First-principles data

When Y6CoO12 (R-3) is calculated with HSE06, the magnetic moment per atom is 0.2 μB/atom.

We ran optB88-vdW on Ba2LaRuO6 (R-3) (+2% axial strain along [11-20] at fixed cross-section) (remark: not the ground state) and found that its magnetic moment per atom is 0.3 μB/atom.